Simulation summary

compound; system; functional; remark; isotropic ⁵³Cr hyperfine coupling constant [MHz]; chromium-53 anisotropic hyperfine coupling T (A∥ = a_iso + 2T) [MHz]
silicon (Si); Zn_Si-Cr_i, charge -1, spin 5/2, about C3v symmetry, nucleus: Cr with 1 Zn at 2.48 Å and 9 Si at 2.51 to 2.78 Å, part of the defect and with the most spin; DD-PBE0 on HSE06 geometries; "transition-metal guests' couplings missed their lab check; the orbital term is left out, and may be large"; 13.1; 0.22